Task: estimate the ωB97X-D3(BJ) result for the TS of the ligand exchange HfCl$_4$(g) + BBr$_3$(g) → HfBrCl$_3$(g) + BBr$_2$Cl(g) (step 2 of 2 on the singlet surface).
Answer: B-Cl distance (bond that the reaction forms) 1.79 Å and B-Cl Mayer bond order (bond that the reaction forms) 1.27

Q: What does hybrid DFT (HSE06) give for Y-site Au (Au$_\text{Y}$) in YAG garnet (remark: the carriers may be the host's own; a charge may not be stable)?
A: The highest stable charge is 2 e.

Q: What does hybrid DFT (HSE06) give for Si self-diffusion along the Σ3 (112)[1-10] symmetric tilt grain boundary in diamond-cubic Si (charge 0) (remark: not checked against measurements)?
A: The formation energy of the Si vacancy is 3.41 eV and the formation energy of the Si self-interstitial is 2.53 eV.

Task: estimate the transition-state theory on r²SCAN+rVV10 result for the reaction O-H* + SiBr4 → O-SiBr3* + HBr (first ligand exchange) on hydroxylated α-Al2O3(0001), with 15.3 bridging OH per nm² (1.37 nm² cell) (remark: this method missed its lab check on barriers).
Answer: log10 of the rate constant of crossing the barrier in s⁻¹ (from the adsorbed state, 300 °C) 3.9 and log10 of the rate constant of crossing the barrier in s⁻¹ (from the adsorbed state, 400 °C) 5.2

Q: What does DFT (r2SCAN) give for an O atom (bonded to 3 Ga at 1.86 to 1.89 Å) in Ga$_2$O$_3$ in the amorphous phase (quenched, defect-free, sample ID 8) (remark: such values missed their lab check; a learned potential made the glass)?
A: The quadrupole coupling C_Q of ¹⁷O is 5.70 MHz and the field-gradient asymmetry η is 0.37.

Task: estimate the result of a collision-limit estimate on PBE0-D3(BJ) with Lindemann falloff for the gas-phase reaction cyclo[CH2CH2CHCHCHCHCHCH] → cyclo[CH2CHCHCHCHCHCHCH] + H (remark: not checked against measurements).
Answer: log10 of an upper bound on the rate constant in s⁻¹ (300 °C, in 100 Pa of N2) -3.4

Task: estimate the DD-r²SCAN result for Si-site Mn (Mn$_\text{Si}$) in 3C-silicon carbide (spin-polarized, total moment 3 μB at charge state 0 and 4 μB at charge state -1) (remark: such values missed their lab check).
Answer: emission width at 0 K (hole capture at charge -1) 0.36 eV

Q: What does DFT (PBEsol) give for Zr diffusion along the Σ7 (21-30)[0001] symmetric tilt grain boundary in hcp Ru (remark: the same calculation in r2SCAN missed its lab check; may depend on the cell's width)?
A: The activation energy in the easiest direction minus the bulk's is -0.90 eV and the activation energy in the easiest direction minus the bulk's, plus the segregation energy is -3.13 eV.